r2SCAN on HSE06 geometries run on monoclinic ZrO2, complex of a lanthanum-on-zirconium substitution and a hydrogen interstitial defect, charge +1, spin 1/2, about C1 symmetry, nucleus: Zr with 7 O at 2.03 to 2.45 Å, 2.06 Å from the atom with the most spin (remark: a lower, rearranged state exists; the isotropic part is numerically unsure by about 3 MHz; the isotropic part lacks core polarization; in a test radical the isotropic part was over 25% off the all-electron value) finished: a_iso(⁹¹Zr) = 11.6 MHz